Computed values

We ran DD-PBE0 on HSE06 geometries on the boron–germanium complex (B_{Si}–Ge_{Si}) in 4H-carborundum (4H polytype, charge 0, spin 1/2, on the hexagonal site of Si and the hexagonal site of Si, about C1 symmetry, nucleus: Si with 4 C at 1.86 to 1.90 Å, 1.86 Å from the atom with the most spin) (remark: the isotropic part lacks core polarization) and found that its isotropic ²⁹Si hyperfine coupling a is 25.6 MHz and its axial ²⁹Si hyperfine coupling b (A∥ = a + 2b) is 0.61 MHz.